DFT results

Compound & Symmetry & Theory & B0 [GPa] \\
\hline
NiCu2Y6Mg3 & No. 65 & PBEsol & 52 \\
Mo6NbHf & No. 123 & PBEsol & 241 \\
Hg2Cd3SeTe4 & No. 119 & SG4 & 43 \\
Mg2CaP2O8 & No. 147 & MACE-MPA-0 (machine-learned potential) & 79 \\